DFT results

According to LDA, a freestanding sheet of ReMoS2Se2 in Cm (1L) has a DOS within ~0.2 eV of EF of 0.490 states/eV per atom.
At the PBEsol level, NbSr3O4 in Pm-3m shows a DOS within ~0.4 eV of EF of 0.475 states/eV per atom.
According to PBE, bromine substituting for sulfur (site 2 of 2) in In2S2Se in Cc (25% Br substitution) (remark: doubtful) has a DOS within ~0.4 eV of EF of 0.316 states/eV per atom.
According to PBEsol, tin substituting for arsenic in Cu2BaAs2 in I4/mmm (sublattice concentration 1/10) has a substitution energy E_sub of 0.48 eV.
According to MACE-MPA-0 (machine-learned potential), a (11-20)-oriented surface of AgCrS2 (silver chromium disulfide) in R3m (3.5 Å slab) has a γ_surf of 0.35 J/m2.
According to PBE, InAlPSb in P3m1 has a lowest zone-center optical phonon frequency (negative if imaginary) of 48.78 1/cm.
At the WC+SOC level, a (11-20)-oriented surface of CuPt-ordered GaP0.5As0.5 in R3m (8.0 Å slab) shows an E_vac − E_VBM of 5.18 eV.
According to PET-OMAD-S (machine-learned potential), MoTiC in P3m1 has a cell volume per atom of 12.3 Å³ per atom.
According to RPBE+D3, a freestanding sheet of GaLaTe3 in P3m1 (1L) has a calculated energy band gap of 0.00 eV.
According to PBE+D3(BJ), a freestanding sheet of ordered Hf0.5Zr0.5Se2 in P21/m (1L) has an average nearest-neighbor distance of 2.676 angstrom, a vertical distance between the top and bottom atoms of 3.196 angstrom, a length of lattice vector a of 3.757 angstrom and a length of lattice vector b of 12.94 angstrom.
At the PBE level, Co4SiV in Pmc21 shows a net spin moment of 0.19 μB/atom.
At the PBE level, ordered W0.5Mo0.5Si2 in Cmmm shows a DOS within ~0.2 eV of EF of 0.084 states/eV per atom.